Simulation summary

Q: What does r²SCAN give for Si$_{11}$C (space group Pm) (+0.5% equibiaxial strain in (001))?
A: The longest Si–neighbour distance in the first coordination sphere is 2.459 Å and the lattice strain perpendicular to the (001) planes is -0.177 %.

Task: estimate the GGA-PBEsol result for TiSi (space group Cmmm) (+1% biaxial strain in the (100) plane).
Answer: longest Si–neighbour distance in the first coordination sphere 2.823 Å and lattice strain perpendicular to the (100) planes -1.026 %

Q: What does GGA-PBEsol give for Sn$_{2}$Si$_{3}$Ge$_{5}$ (space group Cm) (+1.2% equibiaxial strain in (100))?
A: The longest Si–neighbour distance in the first coordination sphere is 2.602 Å and the lattice strain perpendicular to the (100) planes is -0.662 %.

Q: What does DFT-LDA give for scandium iron silicide (Sc$_{3}$Fe$_{2}$Si$_{3}$) (space group Cmcm)?
A: The longest Si–neighbour distance in the first coordination sphere is 3.019 Å.

Task: estimate the GGA-PBE result for Re$_{2}$YSiC (space group Cmcm) (+1% equibiaxial strain in (001)).
Answer: longest Si–neighbour distance in the first coordination sphere 2.502 Å and lattice strain perpendicular to the (001) planes -1.005 %

Q: What does GGA-PBE give for Ni$_{2}$Hf$_{2}$GeSi$_{3}$ (space group Pm) (uniaxially strained by +1% along [100])?
A: The longest Si–neighbour distance in the first coordination sphere is 2.365 Å and the mean transverse normal strain is -0.402 %.

Task: estimate the GGA-PBEsol result for zirconium titanium silicide (ZrTi$_{7}$Si$_{8}$) (space group Pmmm) (uniaxially strained by +1% along [100]).
Answer: longest Si–neighbour distance in the first coordination sphere 2.861 Å and mean transverse normal strain -0.269 %

Q: What does GGA-PBE give for SiGe (space group C2/m) (+0.75% equibiaxial strain in (100))?
A: The longest Si–neighbour distance in the first coordination sphere is 2.449 Å and the lattice strain perpendicular to the (100) planes is -0.316 %.

Task: estimate the r²SCAN result for W$_{3}$GeSi$_{5}$ (space group Fmm2).
Answer: longest Si–neighbour distance in the first coordination sphere 2.668 Å

Task: estimate the GGA-PBEsol result for orthorhombic MgSiN$_{2}$ (-1% equibiaxial strain in (100)).
Answer: longest Si–neighbour distance in the first coordination sphere 1.762 Å and lattice strain perpendicular to the (100) planes 0.742 %

Task: estimate the GGA-PBE result for zirconium titanium silicide (ZrTiSi$_{2}$) (space group Pmmm).
Answer: longest Si–neighbour distance in the first coordination sphere 2.957 Å

Task: estimate the GGA-PBEsol result for Ge$_{3}$Si$_{3}$N$_{8}$ (space group Pm) (uniaxially strained by -1.5% along [010]).
Answer: longest Si–neighbour distance in the first coordination sphere 1.758 Å and mean transverse normal strain 0.302 %

Q: What does r²SCAN give for kyanite (Al$_{2}$SiO$_{5}$) (under 4.5 GPa pressure)?
A: The longest Si–neighbour distance in the first coordination sphere is 1.641 Å and the relative volume variation is -2.208 %.

Task: estimate the GGA-PBE result for ZnSiO$_{3}$ (space group C2/m) (uniaxially strained by +2% along [010]).
Answer: longest Si–neighbour distance in the first coordination sphere 2.004 Å and mean transverse normal strain -0.387 %

Task: estimate the GGA-PBEsol result for SnSi3CGe3 (space group Cm) (-1.5% biaxial strain in the (001) plane).
Answer: longest Si–neighbour distance in the first coordination sphere 2.368 Å and lattice strain perpendicular to the (001) planes 1.128 %

Task: estimate the DFT-LDA result for SnGe$_{3}$Si$_{2}$N$_{8}$ (space group Pm) (+1% equibiaxial strain in (001)).
Answer: longest Si–neighbour distance in the first coordination sphere 1.824 Å and lattice strain perpendicular to the (001) planes -0.646 %